{"compound": "bare TiN(100) surface", "system": "reaction Ru(EtCp)(dmpd) → Ru(dmpd)* + EtCp* (Ru(EtCp)(dmpd) = (2,4-dimethylpentadienyl)(ethylcyclopentadienyl)ruthenium) at a full inhibitor layer of trimethoxy(propyl)silane (bound by Si(nPr)(OMe)3 → SiC5H13O2* + CH3O*; 1.7 per nm²), 1.78 nm² cell, gas at 10 Pa", "method": "transition-state theory on optB88-vdW//r2SCAN+rVV10", "remark": "not checked against measurements; a product has no bond to the surface, and might desorb; a spectator ligand has slipped on or left its metal; from a constrained structure, not a true saddle; with estimated vibrations", "log10 of the rate constant of the reverse reaction in s⁻¹ at 250 °C": -1.1}
{"compound": "clean W(110)", "system": "reaction Hf(NMe2)4 → C8H23HfN4* + H* (by C-H scission; Hf(NMe2)4 = tetrakis(dimethylamido)hafnium) at a full inhibitor layer of acetylacetone (enol) (bound by Hacac → C5H7O2* + ½ H2; 2.7 per nm²), 1.48 nm² cell, gas at 10 Pa", "method": "transition-state theory on rev-vdW-DF2//r2SCAN+rVV10", "remark": "not checked against measurements; a product has no bond to the surface, and might desorb; an unconfirmed saddle; with estimated vibrations", "log10 of the rate constant of the reverse reaction in s⁻¹ at 250 °C": 3.8}